DFT results

According to r2SCAN with HSE06 band edges, a Si self-interstitial (Si_{i}) in X1-La2SiO5 (in the growth that favours it most) (remark: further charges may be stable) has a defect formation energy ΔH_D,q (q = +4, E_F = E_V) of -10.72 eV, a defect formation energy ΔH_D,q (q = +3, E_F = E_V) of -6.27 eV, a defect formation energy ΔH_D,q (q = +2, E_F = E_V) of -3.65 eV, a defect formation energy ΔH_D,q (q = +1, E_F = E_V) of 0.45 eV, a defect formation energy ΔH_D,q (q = 0, E_F = E_V) of 4.43 eV and a defect formation energy ΔH_D,q (q = -1, E_F = E_V) of 8.91 eV.
According to r²SCAN, a dilute Mn solute in D024 ZrPd3 (space group P63/mmc) (remark: it replaces Zr; with a chemical potential of -2.91 eV for the replaced atom) has an E_sol relative to the pure solute element of -1.81 eV.
According to r²SCAN, the (100) surface of hafnium rhodium zinc silicide (HfRh4Zn2Si) (space group P4/mmm, #123) (Rh2ZnSi-terminated, with HfRh2Zn beneath) has a workfunction of 4.82 eV.
At the HSE level, the (010) surface of Cu2CdSnSe2S2 (space group Fmm2) (ending in S over 2 Cu, from the bulk band edges) shows an ionization potential (IP) of 6.14 eV.